We ran PBEsol on a neutral vacant Ir site in tetragonal Ir2CoAl3 [P4/mmm] (24-atom cell) and found that its density of states within about 0.4 eV of the Fermi energy is 0.340 states/eV per atom, its spin polarisation of the electronic states near the Fermi level is 8.05 %, its total spin magnetic moment of the cell is 1.587 μ_B and its largest local spin magnetic moment μ_spin is 0.428 μ_B.
When Hf substituting for Sc in rhombohedral Sc2Ru3Ni [R-3m] (1 in 8) is calculated with r2SCAN, the density of states within about 0.4 eV of the Fermi energy is 0.809 states/eV per atom.